1. cubic MoSeCl (F-43m): r2SCAN+rVV10 mass density 5.67 g cm⁻³, ΔE vs. competing phases 42 meV/atom, atomisation energy per atom 4.27 eV/atom